First-principles data

crystal; space group; system; theory; remark; result
Mo6Na3K2CsO12; P-3m1; temperature: 300; r2SCAN+U; without scattering by spins; r2SCAN+U BTE mean phonon thermal conductivity at 300 K neglecting phonon-isotope scattering 11.07 W/(m K)
AlBe3CuO5; R3m; temperature: 300; r2SCAN+U; -; "r2SCAN+U BTE mean phonon thermal conductivity at 300 K neglecting phonon-isotope scattering 89.47 W/(m K); four-phonon contribution to the total scattering rate of heat-carrying phonons at 300 K (BTE, r2SCAN+U) 5.0 %; mean free path at which the normalized cumulative κ_ph reaches 0.5 at 300 K in r²SCAN+U BTE calculations 52.4 nm"
MgVO2; P4mm; temperature: 300; r2SCAN+U; without scattering by spins; r2SCAN+U BTE mean phonon thermal conductivity at 300 K neglecting phonon-isotope scattering 28.79 W/(m K)
VMg4O5; P-3m1; temperature: 300; r2SCAN+U; without scattering by spins; r2SCAN+U BTE mean phonon thermal conductivity at 300 K neglecting phonon-isotope scattering 29.38 W/(m K)
PtCuO2; I-4m2; temperature: 300, grain: 50; r2SCAN+U; without scattering by spins; r2SCAN+U BTE mean phonon thermal conductivity at 300 K neglecting phonon-isotope scattering 23.31 W/(m K)